[r2SCAN] samarium copper phosphide SmCuP2 (I4/mmm): heat of formation = -0.97 eV/atom
[r2SCAN] SrAs2O6 (P63/mcm): heat of formation = -1.93 eV/atom
[PBE] intermetallic Nb3Ni9Al4 (Pm-3m): heat of formation = -0.40 eV/atom
[PBE] scandium hafnium silicide ScHfSi (I4/mmm): heat of formation = -0.57 eV/atom
[r2SCAN] cesium aluminum oxide Cs4Al6O11 (C2/m): heat of formation = -2.88 eV/atom
[r2SCAN] intermetallic La4Mg2PdZn3 (Immm): heat of formation = -0.38 eV/atom
[r2SCAN] BaCeO3 (barium cerate) (R-3): heat of formation = -3.36 eV/atom [experiment: BaCeO3 (Pnma): formation enthalpy = -1686.5 kJ/mol (298.15 K, calorimetry)]
[r2SCAN] intermetallic Zr2WCo3 (R-3m): heat of formation = -0.13 eV/atom
[PBE] potassium thallium oxide KTlO (C2/m): heat of formation = -0.96 eV/atom
[r2SCAN+D4] tetragonal ZrOS (P4/nmm): heat of formation = -2.82 eV/atom
[r2SCAN] sodium calcium gallium hydride NaCaGaH6 (F-43m): heat of formation = -0.21 eV/atom
[r2SCAN] LiBeBN2 (P2/m): heat of formation = -1.10 eV/atom